compound	space group	system	theory	electrons' deformation potential [eV]
Cd₂Sn₃O₈	C2/m	temperature: 900, bands: hse06, carriers: electrons, doping: 19	strained cells' levels (r²SCAN, without spin-orbit coupling)	5.2
In₃AsSe₆	P1̄	-	strained cells' levels (r²SCAN, without spin-orbit coupling)	1.1
Ge₃TeSe₂	P3m1	temperature: 600, bands: hse06, carriers: electrons, doping: 19	strained cells' levels (r²SCAN, without spin-orbit coupling)	2.9
Sr3LuBi3	Pnma	-	strained cells' levels (r²SCAN, without spin-orbit coupling)	2.6
KGeSb	P63mc	temperature: 300, bands: hse06, carriers: electrons, doping: 19	strained cells' levels (r²SCAN, without spin-orbit coupling)	3.3
HgZnSnTe₄	P4̄2₁m	temperature: 600, bands: hse06, carriers: electrons, doping: 19	strained cells' levels (r²SCAN, without spin-orbit coupling)	1.2
TlInSeS	R3m	temperature: 300, bands: hse06, carriers: electrons, doping: 19	strained cells' levels (r²SCAN, without spin-orbit coupling)	1.9
BaHgCdSb₂	Pnma	temperature: 600, bands: hse06, carriers: electrons, doping: 19	strained cells' levels (r²SCAN, without spin-orbit coupling)	3.2
ordered Mg₂.₅Zn₀.₅Sb₂	Pm	-	strained cells' levels (r²SCAN, without spin-orbit coupling)	1.7
KSnSb	P6₃mc	temperature: 600, bands: hse06, carriers: electrons, doping: 19	strained cells' levels (r²SCAN, without spin-orbit coupling)	2.5
Mg3As2Te2Se4	R-3m	temperature: 600, bands: hse06, carriers: electrons, doping: 19	strained cells' levels (r²SCAN, without spin-orbit coupling)	2.6
Y₂GeI₂	R3̄m	temperature: 900, bands: hse06, carriers: electrons, doping: 19	strained cells' levels (r²SCAN, without spin-orbit coupling)	2.0
Ag₂MgGeTe₄	I4̄2m	temperature: 600, bands: hse06, carriers: electrons, doping: 19	strained cells' levels (r²SCAN, without spin-orbit coupling)	3.7
Ba₄Bi₂Te	I4̄2d	temperature: 900, bands: hse06, carriers: electrons, doping: 19	strained cells' levels (r²SCAN, without spin-orbit coupling)	2.6
Al₅C₃N	P6₃/mmc	-	strained cells' levels (r²SCAN, without spin-orbit coupling)	3.7
CsAu	Fm3̄m	temperature: 600, bands: hse06, carriers: electrons, doping: 19	strained cells' levels (r²SCAN, without spin-orbit coupling)	0.6
Te₅S	C2	temperature: 300, bands: hse06, carriers: electrons, doping: 19	strained cells' levels (r²SCAN, without spin-orbit coupling)	2.5
CsSn₂GeSb₃	Pnma	temperature: 900, bands: hse06, carriers: electrons, doping: 19	strained cells' levels (r²SCAN, without spin-orbit coupling)	2.2
Cu₃TaTe₄	Fmm2	-	strained cells' levels (r²SCAN, without spin-orbit coupling)	0.7
KTl₃Te₂SeS	P2₁	temperature: 300, bands: hse06, carriers: electrons, doping: 19	strained cells' levels (r²SCAN, without spin-orbit coupling)	0.7
KAlSb₄	Pnma	temperature: 600, bands: hse06, carriers: electrons, doping: 19	strained cells' levels (r²SCAN, without spin-orbit coupling)	3.9
LaIr₄Sn₃Sb₉	R3	temperature: 300, bands: hse06, carriers: electrons, doping: 19	strained cells' levels (r²SCAN, without spin-orbit coupling)	2.1
CuHg2AlTe4	Pmn21	temperature: 300, bands: hse06, carriers: electrons, doping: 19	strained cells' levels (r²SCAN, without spin-orbit coupling)	6.1
stannite Cu₂ZnSiTe₄	-	temperature: 600, bands: hse06, carriers: electrons, doping: 19	strained cells' levels (r²SCAN, without spin-orbit coupling)	4.1
ordered Bi₂Te₂.₅S₀.₅	R3̄m	temperature: 300, bands: hse06, carriers: electrons, doping: 19	strained cells' levels (r²SCAN, without spin-orbit coupling)	4.6
Pb₂HfSe₄	Pbam	temperature: 900, bands: hse06, carriers: electrons, doping: 19	strained cells' levels (r²SCAN, without spin-orbit coupling)	1.3
ordered RbGa₀.₅Al₀.₅Sn₂	P2₁	temperature: 900, bands: hse06, carriers: electrons, doping: 19	strained cells' levels (r²SCAN, without spin-orbit coupling)	2.1
In₂S₃	R3̄c	-	strained cells' levels (r²SCAN, without spin-orbit coupling)	7.7
Ag₂Te₁₇	C2	temperature: 600, bands: hse06, carriers: electrons, doping: 19	strained cells' levels (r²SCAN, without spin-orbit coupling)	1.9
GeAsSe	Pnna	-	strained cells' levels (r²SCAN, without spin-orbit coupling)	2.1
α-SnSe	Pnma	-	strained cells' levels (r²SCAN, without spin-orbit coupling)	2.7
Ag₂BeGeTe₄	I4̄	temperature: 600, bands: hse06, carriers: electrons, doping: 19	strained cells' levels (r²SCAN, without spin-orbit coupling)	3.4